Simulation summary

[MACE-MPA-0 (machine-learned potential)] cubic CrAg₃Se₄ (No. 215), Cd-for-Ag substitution (Cd_Ag), 1 in 12: substitutional energy = -0.8 eV
[DFT (r2SCAN)] Zr3Ir2NiZn2Ga (Cm), Sc substituting for Zr (site 1 of 2), 1 in 9: substitutional energy = 0.0 eV